When monoclinic Cd₃Zn₃S₂Se₄ (#8) is calculated with DFT (PBEsol) (remark: doubtful), the mean electronic dielectric constant ε∞ is 7.055 and the orientationally averaged refractive index in the long-wavelength limit is 2.656.

We ran DFT (PBEsol) on orthorhombic Fr₂CuAgTiTe₄ (#21) (remark: doubtful) and found that its mean electronic dielectric constant ε∞ is 7.351 and its orientationally averaged refractive index in the long-wavelength limit is 2.711.

When SnGeSi4 (I-4m2) is calculated with HLE16 (remark: doubtful), the mean electronic dielectric constant ε∞ is 12.37 and the orientationally averaged refractive index in the long-wavelength limit is 3.517.

We ran DFT (PBEsol) on monoclinic ordered Cd₀.₅Zn₀.₅Sn₀.₅Ge₀.₅O₂ (#6) (remark: doubtful) and found that its mean electronic dielectric constant ε∞ is 10.56 and its orientationally averaged refractive index in the long-wavelength limit is 3.250.

We ran DFT (PBEsol) on monoclinic ordered Ba₀.₅Ca₀.₅Ag₂S₂ (#12) (remark: doubtful) and found that its mean electronic dielectric constant ε∞ is 8.086 and its orientationally averaged refractive index in the long-wavelength limit is 2.844.

We ran r2SCAN meta-GGA on hexagonal LaLuO₃ (#187) and found that its mean electronic dielectric constant ε∞ is 3.439, its orientationally averaged refractive index in the long-wavelength limit is 1.855 and its optical birefringence (extraordinary minus ordinary) is 0.240.

We ran r2SCAN+D3(BJ) on tetragonal BaSrBiF (#129) (remark: doubtful) and found that its mean electronic dielectric constant ε∞ is 6.555 and its orientationally averaged refractive index in the long-wavelength limit is 2.560.

We ran r2SCAN meta-GGA on monoclinic Cu₃TaSe₂STe (#8) and found that its mean electronic dielectric constant ε∞ is 6.883 and its orientationally averaged refractive index in the long-wavelength limit is 2.623.

When rock-salt BaO (at 8 GPa) is calculated with r2SCAN meta-GGA, the mean electronic dielectric constant ε∞ is 3.959, the orientationally averaged refractive index in the long-wavelength limit is 1.990 and the optical birefringence (extraordinary minus ordinary) is 0.000. Experimentally, BaO (Fm-3m) at ambient pressure has an electronic permittivity of 4 (298 K) and a refractive index of 1.98 (at 589 nm, made by fusion).

We ran GAM on orthorhombic BaSrZnF₆ (#44) and found that its mean electronic dielectric constant ε∞ is 2.404 and its orientationally averaged refractive index in the long-wavelength limit is 1.550.

When Au2SrSnCl6 (R-3) is calculated with DFT (PBEsol), the mean electronic dielectric constant ε∞ is 4.186 and the orientationally averaged refractive index in the long-wavelength limit is 2.046.

When trigonal RbTlS (#156) is calculated with DFT (PBEsol), the mean electronic dielectric constant ε∞ is 5.735 and the orientationally averaged refractive index in the long-wavelength limit is 2.395.

When tetragonal ordered Sn₀.₅Ge₀.₅O₂ (#109) is calculated with GAM, the mean electronic dielectric constant ε∞ is 4.276 and the orientationally averaged refractive index in the long-wavelength limit is 2.068.

We ran r2SCAN meta-GGA on orthorhombic BeAg₂I₂Br₂ (#42) and found that its mean electronic dielectric constant ε∞ is 3.835 and its orientationally averaged refractive index in the long-wavelength limit is 1.958.

We ran DFT (PBEsol) on monoclinic CdC₂N₂Se₂ (#15) and found that its mean electronic dielectric constant ε∞ is 4.293 and its orientationally averaged refractive index in the long-wavelength limit is 2.072.

When rhombohedral ordered Sc₀.₅In₀.₁₂₅Al₀.₃₇₅N (#160) is calculated with DFT (PBEsol) (remark: doubtful), the mean electronic dielectric constant ε∞ is 9.363, the average lattice thermal conductivity at room temperature is 10.59 W m⁻¹ K⁻¹, the κL (⊥ c, 300 K) is 11.73 W m⁻¹ K⁻¹, the c-axis phonon thermal conductivity κph at room temperature is 8.297 W m⁻¹ K⁻¹, the average lattice thermal conductivity of the isotopically pure crystal at room temperature is 10.59 W m⁻¹ K⁻¹ and the orientationally averaged refractive index in the long-wavelength limit is 3.060.

We ran GAM on rhombohedral CuGaC₄P₃N (#160) and found that its mean electronic dielectric constant ε∞ is 3.317, its orientationally averaged refractive index in the long-wavelength limit is 1.821 and its optical birefringence (extraordinary minus ordinary) is -0.239.

We ran DFT (PBEsol) on tetragonal NaGaSe₂ (#122) and found that its mean electronic dielectric constant ε∞ is 5.634, its orientationally averaged refractive index in the long-wavelength limit is 2.374 and its optical birefringence (extraordinary minus ordinary) is 0.011.

We ran r2SCAN+D3(BJ) on wurtzite BSb (remark: doubtful) and found that its mean electronic dielectric constant ε∞ is 10.46 and its orientationally averaged refractive index in the long-wavelength limit is 3.233.

We ran r2SCAN+D3(BJ) on AlInWO6 (P312) and found that its mean electronic dielectric constant ε∞ is 5.246, its orientationally averaged refractive index in the long-wavelength limit is 2.290 and its optical birefringence (extraordinary minus ordinary) is 0.145.

When chalcopyrite ZnGeP₂ (#122) (shear strain of +3.38% between the [100] and [001] directions) is calculated with DFT (PBEsol) (remark: doubtful), the mean electronic dielectric constant ε∞ is 12.36 and the orientationally averaged refractive index in the long-wavelength limit is 3.515. In the lab, unstrained ZnGeP2 (chalcopyrite, I-42d) shows an electronic permittivity of 10.07 and a refractive index of 3.1 (mid-infrared).

When CuNbO3 (C2/m) (-1.5% biaxial strain in the (100) plane) is calculated with DFT (PBEsol) (remark: doubtful), the mean electronic dielectric constant ε∞ is 6.521 and the orientationally averaged refractive index in the long-wavelength limit is 2.554.

We ran HLE16 on orthorhombic CsBa₂TaO₅ (#71) (in the unit cell of RbBa₂TaO₅) and found that its mean electronic dielectric constant ε∞ is 3.763 and its orientationally averaged refractive index in the long-wavelength limit is 1.940.

We ran DFT (PBEsol) on trigonal MgCd₂Te₃ (#156) (remark: doubtful) and found that its mean electronic dielectric constant ε∞ is 7.623 and its orientationally averaged refractive index in the long-wavelength limit is 2.761.

When MgCdZnSe3 (P3m1) is calculated with DFT (PBEsol) (remark: doubtful), the mean electronic dielectric constant ε∞ is 6.633 and the orientationally averaged refractive index in the long-wavelength limit is 2.575.

When tetragonal ordered HfRhAs₀.₅P₀.₅ (#115) is calculated with DFT (PBEsol) (remark: doubtful), the mean electronic dielectric constant ε∞ is 16.90 and the orientationally averaged refractive index in the long-wavelength limit is 4.111.

When orthorhombic BiAsO₄ (#60) is calculated with GAM, the mean electronic dielectric constant ε∞ is 4.951 and the orientationally averaged refractive index in the long-wavelength limit is 2.225. Experimentally, BiAsO4 (tetrarooseveltite, scheelite type, I41/a) has a refractive index of 2.2 (at 589 nm, mean index).

When orthorhombic MgGeN2 (Pna21) is calculated with r2SCAN+D3(BJ)-ATM, the mean electronic dielectric constant ε∞ is 4.641 and the orientationally averaged refractive index in the long-wavelength limit is 2.154.

We ran r2SCAN meta-GGA on orthorhombic ordered Mg₀.₄Cd₀.₆S (#44) and found that its mean electronic dielectric constant ε∞ is 4.694 and its orientationally averaged refractive index in the long-wavelength limit is 2.167.

When Ruddlesden-Popper Ba₂SnO₄ (-1% strain applied along the [110] axis) is calculated with AM05, the mean electronic dielectric constant ε∞ is 4.261 and the orientationally averaged refractive index in the long-wavelength limit is 2.064.

When monoclinic Cu₂ZnY₂Se₅ (#8) is calculated with DFT (PBEsol) (remark: doubtful), the mean electronic dielectric constant ε∞ is 9.608 and the orientationally averaged refractive index in the long-wavelength limit is 3.100.

We ran EV93 on cubic NaSrAlH₆ (#216) and found that its mean electronic dielectric constant ε∞ is 3.442, its orientationally averaged refractive index in the long-wavelength limit is 1.855 and its optical birefringence (extraordinary minus ordinary) is 0.000.